clean RuAl(110) surface, surface Al atom (bonded to 6 Ru and 3 Al, and to Ta of the adsorbate; 0.1 Å below the adsorbate-free surface's top heavy atom) beside reacted Ta(NMe2)5 (split into C8H24N4Ta (on Al and Ru), C2H5N (on Al and Ru) and H (on Ru)), θ = 1.00 nm⁻²; r2SCAN ΔSCF on r2SCAN+rVV10 geometries (remark: its lab check passed, but had no case like this; other products may be lower); Al 2p3/2 core-level shift with respect to the substrate line: 0.09 eV; Al 2p3/2 BE shift from the substrate line (initial-state part only): 0.25 eV; screening component of the substrate-referenced aluminum 2p3/2 binding-energy shift: -0.16 eV